| Formula | System | Theory | Remark | Areal density of contacts from the film's O to the electrode's Hf [per nm²] | Shortest length of contacts from the film's O to the electrode's Hf [Å] | Mean length of contacts from the film's O to the electrode's Hf [Å] | Areal density of contacts from the film's Hf to the electrode's Hf [per nm²] | Shortest length of contacts from the film's Hf to the electrode's Hf [Å] | Mean length of contacts from the film's Hf to the electrode's Hf [Å] |
|---|---|---|---|---|---|---|---|---|---|
| short-circuited Hf(0001)/HfO2(001)/Hf(0001) capacitor with a polar Pca2_1 film | 8 cation planes thick, hcp Hf strained to fit the film, abrupt single-domain model, polarization counted from cubic fluorite, at the interface that the polarization points away from | r2SCAN+rVV10 | not checked against measurements; the electrode is strained by up to 5.6% | 22.9 | 2.15 | 2.25 | 28.0 | 3.10 | 3.56 |